Calculated properties

compound	space group	measured	functional	Reuss bulk modulus KR at room temperature (r2SCAN) [GPa]
Li4ZnP2	I212121, no. 24	-	r2SCAN+rVV10, Reuss's bound at 300 K	46.5
NiGaAl2	Pnma	-	r2SCAN, Reuss's bound at 300 K	113.4
Y6IrO12	R-3	-	r2SCAN, Reuss's bound at 300 K	149.2
Mn3B4	Immm, no. 71	-	r2SCAN, Reuss's bound at 300 K	220.2
Zn2SiO4	R-3	-	r2SCAN, Reuss's bound at 300 K	135.4
Pd3USe4	Pm-3n, no. 223	-	r2SCAN, Reuss's bound at 300 K	91.3
Li4ZnGa2	R-3m	-	r2SCAN, Reuss's bound at 300 K	37.3
spinel Mg2GeO4	-	bulk modulus 179 GPa (spinel, single crystal, 298 K, adiabatic)	r2SCAN, Reuss's bound at 300 K	169.7